{"compound": "tetragonal Fe1 Ti2", "space_group": "I4/mmm", "system": "+1% biaxial strain in the (110) plane", "method": "DFT-PBEsol", "density of states within about 0.2 eV of the Fermi energy [states/eV per atom]": 1.202, "mean carrier speed at the Fermi energy [10⁵ m/s]": 2.432, "ΔE vs. the undeformed cell [meV/atom]": 1.352, "avg. in-plane stress (+ = tension) [GPa]": 2.179}